First-principles data

compound, case, method, remark, "base-10 logarithm of the equilibrium fractional coverage of the intact adsorbate at 250 °C, without reactions"
"SiOCH model surface of methylated a-SiO2 (2.8 Si-CH3/nm², 1.4 OH/nm²)", "(cyclopentadienyl)trimethoxohafnium adsorbed, 1.45 nm² cell, gas at 10 Pa", transition-state theory on optB88-vdW//r²SCAN+rVV10, not checked against measurements; one patch of a glass that a learned potential made; the slab may have a lower form, -7.0